Computed values

| Crystal | Case | Theory | Remark | Mean density of states in a window of roughly ±0.2 eV centred on E_F [states/eV per atom] |
|---|---|---|---|---|
| vanadium disilicide (VSi₂) | (0001)-oriented slab, roughly 8 angstroms thick | PBEsol | doubtful | 0.985 |